DFT results

thenardite (Na2SO4) (Fddd, orthorhombic) was studied in HSE06@PBE, where its computed VBM–CBM gap equals 7.35 eV. Within PBE+D3(BJ), defect chalcopyrite HgGa2S4 (I-4) is found to have an orientationally averaged effective hole mass (harmonic average) of 0.400 m_e. CaF2 (Fm-3m, cubic) was studied in PBE, where its mean clamped-ion dielectric constant equals 2.297. As measured, it has an electronic permittivity of 2.06 (fluorite, above 10^12 Hz). Hf2TiSiO8 (I-4m2) (-1.2% uniaxial strain along [110]) was studied in PET-OMat-S (machine-learned potential), where its average volume per atom equals 11.6 Å³ per atom. Within SCAN, SbVTe4 (P-6m2, hexagonal) is found to have a mean density of states in a window of roughly ±0.2 eV centred on EF of 0.375 states/eV per atom, a degree of spin polarisation around EF of 20.12 % and a largest local spin magnetic moment μ_spin of 1.354 μB. Sr2HfTiO6 (Pmm2) (+4.5% shear strain between [010] and [100]) was studied in SCAN, where its electron effective mass equals 1.56 m_e. InGa2N3 (P63mc, hexagonal) was studied in GFN1-xTB (tight binding), where its elastic stiffness constant C44 equals 34.43 GPa, its polycrystalline Poisson's ratio ν (Hill average) equals 0.299, its HV (empirical estimate) equals 6.361 GPa, its longitudinal sound velocity vl (polycrystalline) equals 5.055 km s⁻¹, its transverse elastic wave velocity in the polycrystal equals 2.709 km s⁻¹ and its Debye temperature from elastic constants equals 371.2 K. Within B3PW91, HfSSe (P3m1, trigonal) (+1% biaxial strain in the (0001) plane) is found to have a computed minimum direct band gap of 2.832 eV.